Computed values

A neutral cadmium vacancy (V_{Cd}) in tetragonal CdZnS2 [No. 115] (simulation box of 32 atoms) was studied in r²SCAN, where its average nearest-neighbor outward relaxation at the defect site equals -0.111 angstrom and its displacement d_max of the most displaced host atom equals 0.131 angstrom.
orthorhombic ScNiGe(010) surface [No. 62] (4.0 Å slab) was studied in HSE06 (remark: doubtful: this k-mesh is coarse for a metal), where its IP equals 4.2 eV.
Within DD-RSH-CAM, an arsenic-for-antimony substitution (As_{Sb}) (site 2 of 4) in orthorhombic In2Al3PSb4 [No. 44] (1-in-20 replacement) is found to have a computed widest DOS gap near the Fermi level EF of 0.919 eV and a computed occupied-unoccupied gap of 0.919 eV.
Within PBEsol, Bi substituting for Sb in Hf3Zr3AuSb2 [P31m] (1 in 6) is found to have a substitutional energy of 1.0 eV.
alpha-Sr2VO4(001) surface (6.3 Å slab) was studied in rev-vdW-DF2 (remark: doubtful: it includes the strain energy of another functional's geometry), where its surface energy equals 0.8 J/m2.
Mg3Cd2ZnSe6 [P3m1] was studied in r²SCAN+D3(BJ)-ATM, where its computed widest DOS gap near the Fermi level EF equals 1.716 eV and its computed occupied-unoccupied gap equals 1.716 eV.
tetragonal Sc5InAl2 [No. 140] was studied in r²SCAN, where its density of electronic states g(E) within roughly 0.4 eV on either side of the Fermi level equals 0.921 states/eV per atom.
orthorhombic ZnPb3S3Se [No. 38] was studied in r²SCAN, where its cell volume per atom equals 25 Å³ per atom.